Calculated properties

r2SCAN+rVV10 gives GeP₃Rb₅ (101) [Pnma] (RbP termination above 2 Rb) an energy of filled surface states above the top of the valence band of 0.24 eV and an isotropic surface stress f (tensile positive) of 0.4 N/m.